First-principles data

## amorphous InGaZnO4, O atom (bonded to 1 Ga and 3 Zn; 3.02 Å from the defect) at interstitial H (charge -1; as H on metal; nearest metals Zn at 1.6 Å, Ga at 1.8 Å, Ga at 2.7 Å, In at 3.1 Å and Ga at 3.3 Å)
LAK on r²SCAN geometries results
remark: such values missed their lab check; a learned potential made the glass; usually not the lowest form at this charge
¹⁷O quadrupolar coupling constant C_Q: -2.04 MHz